DFT results

Formula & Case & Method & Electron work function [eV] \\
\hline
AgCu$_{7}$ & film with its surfaces parallel to the (100) planes, roughly 7 Å in thickness, outermost Ag sites occupied by Rh & hybrid DFT (HSE06) & 4.4 \\